| crystal | symmetry | case | method | remark | result |
|---|---|---|---|---|---|
| C5Si3 | Cm | - | r2SCAN meta-GGA | - | frequency of the lowest Γ-point optical mode (negative values denote imaginary frequencies) 285.7 1/cm |
| lithium gallium ditelluride | P-4m2 | - | r2SCAN meta-GGA | doubtful | average electron effective mass 0.16 mₑ |
| InB4P5 | Imm2 | - | r2SCAN meta-GGA | - | V/N 13.9 A^3/atom |
| LuAlSi | Cmcm | - | optB86b-vdW | - | electronic DOS in a window of about ±0.2 eV centered on the Fermi energy 0.278 states/eV per atom |
| V3Zn6Al2Ga | C2/m | - | r2SCAN meta-GGA | - | electronic DOS in a window of about ±0.4 eV centered on the Fermi energy 0.332 states/eV per atom; largest normal-mode wavenumber at the simulation cell's Brillouin-zone center 355.3 1/cm; energy of mixing ΔE_mix (reference states: VZn2Ga and VZn2Al, both in space group P4/mmm) 0.810 meV per atom |
| BeCdSn2SbAs3 | Cm | -3.6% biaxial strain in the (001) plane | r2SCAN meta-GGA | - | total energy per atom referenced to zero strain 20.21 meV per atom; average in-plane stress (tensile positive) -3.545 GPa |
| RbNaPH | P3m1 | - | MACE-MPA-0 (machine-learned potential) | without LO-TO splitting | highest optical phonon frequency at Γ 2004 1/cm |
| CsNa2Bi | Pmmn | at 3 GPa | OFR2 | - | V/N 29.2 A^3/atom |